{"compound": "gas-phase oxidative addition NbHCp2 + SiH2Cl2 → NbH2(SiHCl2)Cp2", "method": "ωB97X-D3(BJ)", "partial charge on the product's niobium atom (Hirshfeld scheme) [e]": 0.40}
{"compound": "reaction HCOOH* → HCO* + OH* on Rh(111) precovered with 1.3 hfac per nm²", "system": "1.57 nm² cell, hfac: hexafluoroacetylacetonate", "method": "rev-vdW-DF2", "remark": "this method missed its lab check on clean surfaces' barriers; the barrier may be too high, as the path starts above the reactants' lowest state", "transition-state energy relative to the adsorbed reactant [eV]": 0.57, "reverse reaction barrier with respect to separately adsorbed products [eV]": 0.68}